rutile TiO2 with 1 Ti replaced by Ge in a supercell of 8 formula units, (001) film, +2% epitaxial strain, P1 structure by PBEsol (remark: not checked against measurements) -> ω_min of the optical phonons at Γ (24-atom cell, nonanalytic term excluded) 26 cm-1, maximum optical phonon frequency at Γ (24-atom cell, LO–TO splitting neglected) 771 cm-1
perovskite-structured BaZrO3, biaxially strained (001) film, ε = -1%, space group I4/mcm by PBEsol (remark: not checked against measurements) -> ω_min of the optical phonons at Γ (20-atom cell, nonanalytic term excluded) 62 cm-1, maximum optical phonon frequency at Γ (20-atom cell, LO–TO splitting neglected) 796 cm-1
rutile-phase TiO2 containing 2 Dy in place of Ti and 1 vacant O site per 16 formula units, relaxed to zero stress, lowest-energy configuration sampled, SG P1 by PBEsol (remark: not checked against measurements; the rutile cell is partly reconstructed; the rutile cell can't hold a distortion that may lower it) -> ω_min of the optical phonons at Γ (47-atom cell, nonanalytic term excluded) 43 cm-1, maximum optical phonon frequency at Γ (47-atom cell, LO–TO splitting neglected) 831 cm-1
rutile-type TiO2 with 1 substitutional Dy on the Ti sublattice and 1 interstitial H per 8-formula-unit cell, relaxed to zero stress, lowest-energy configuration sampled, SG P1 by PBEsol (remark: not checked against measurements) -> ω_min of the optical phonons at Γ (25-atom cell, nonanalytic term excluded) 38 cm-1, maximum optical phonon frequency at Γ (25-atom cell, LO–TO splitting neglected) 3300 cm-1